Simulation summary

Ta₂TiMoS₈ in Pmm2, #25
functional: r²SCAN+D3(BJ)
formation energy: -1.2 eV/atom